First-principles data

GGA-PBEsol predicts that substitutional Br on the S site in Cu₃VS₃Se (space group R3m) (1 out of 12) has a net magnetic moment of the simulation cell (spin only) of 1 μB and a largest on-site spin moment of 0.776 μB.